crystal & space group & case & experimental value & functional & net magnetization [Bohr magnetons per atom] \\
\hline
tetragonal SrRuO$_3$ & I4/mcm & -3% biaxial strain in the (001) plane, other dimensions held & unstrained SrRuO3 (orthorhombic): saturation moment per atom 0.28 μB (low temperature) & PBEsol & 0.28 \\